Computed values

## Ru(CH3C(CH)CHC(CH2)CH3)(EtCp) adsorbed on Ru(10-15)
rev-vdW-DF2 results
nearest-neighbor distance from adsorbate Ru to surface Ru: 2.54 Å
closest C(ads)–Ru(surf) contact: 2.02 Å
longest intra-adsorbate C-C bond length: 1.53 Å
longest intra-adsorbate Ru-C bond length: 2.50 Å
Ru-H bond length of the adsorbed species: 1.97 Å